r²SCAN run on orthorhombic GeSi2 (space group Imma) finished: formation energy = 0.01 eV/atom
r2SCAN+rVV10 run on rhombohedral CH4S6 (space group R3) finished: formation energy = -0.10 eV/atom
HSE run on AlTi3O8 (space group Pmmn) finished: formation energy = -2.93 eV/atom
r2SCAN+rVV10 run on tetragonal CsSi (space group I41/acd) finished: formation energy = -0.19 eV/atom